According to DFT (r2SCAN), Sc2Fe3Ir [R-3m] has a magnetic moment per atom of 1.10 Bohr magnetons per atom.